{"compound": "Zr4CN2", "space_group": "Imma", "method": "r2SCAN meta-GGA", "average distance d_avg from C to the 6 nearest atoms [Å]": 2.318}
{"compound": "V2Ti2Si2C", "space_group": "Cm", "method": "r2SCAN meta-GGA", "average distance d_avg from C to the 6 nearest atoms [Å]": 2.044, "average distance d_avg from Si to the 6 nearest atoms [Å]": 2.662}
{"compound": "In3Al6B2C", "space_group": "C2/m", "method": "GGA-PBEsol", "average distance d_avg from C to the 6 nearest atoms [Å]": 2.096, "average distance d_avg from B to the 6 nearest atoms [Å]": 2.156}
{"compound": "V6BC3", "space_group": "C2/m", "method": "r2SCAN meta-GGA", "average distance d_avg from C to the 6 nearest atoms [Å]": 2.114, "average distance d_avg from B to the 6 nearest atoms [Å]": 2.047}
{"compound": "Nb8BC3", "space_group": "C2/m", "method": "r2SCAN meta-GGA", "average distance d_avg from C to the 6 nearest atoms [Å]": 2.201, "average distance d_avg from B to the 6 nearest atoms [Å]": 2.244}
{"compound": "Ti10BC5Si4", "space_group": "P2/m", "method": "r2SCAN meta-GGA", "average distance d_avg from C to the 6 nearest atoms [Å]": 2.138, "average distance d_avg from B to the 6 nearest atoms [Å]": 2.162}
{"compound": "Zr8C5N", "space_group": "Immm", "method": "r2SCAN meta-GGA", "average distance d_avg from C to the 6 nearest atoms [Å]": 2.336}
{"compound": "GaLa3C", "space_group": "C2/m", "method": "r2SCAN meta-GGA", "average distance d_avg from C to the 6 nearest atoms [Å]": 2.620}
{"compound": "Co8B3C", "space_group": "C2/m", "method": "r2SCAN meta-GGA", "average distance d_avg from C to the 6 nearest atoms [Å]": 1.907, "average distance d_avg from B to the 6 nearest atoms [Å]": 1.990}
{"compound": "Zr6C4NO", "space_group": "C2/m", "method": "r2SCAN meta-GGA", "average distance d_avg from C to the 6 nearest atoms [Å]": 2.325, "average distance d_avg from N to the 6 nearest atoms [Å]": 2.328}
{"compound": "Co8BC3", "space_group": "C2/m", "method": "r2SCAN meta-GGA", "average distance d_avg from C to the 6 nearest atoms [Å]": 1.890, "average distance d_avg from B to the 6 nearest atoms [Å]": 1.945}